Simulation summary

the reaction N2H4* → 2 NH2* on Rh(211) precovered with 1.7 hfac per nm² (1.78 nm² cell, hfac: hexafluoroacetylacetonate) was studied in harmonic transition-state theory on rev-vdW-DF2 (remark: this method missed its lab check on clean surfaces' barriers; the layer has a lower arrangement that the search missed; the search may have missed a lower arrangement of the layer; any barrier to entering the layer is left out), where its common logarithm of the reaction probability per surface collision from the gas phase at 300 °C, layer blocking not included equals 0.0.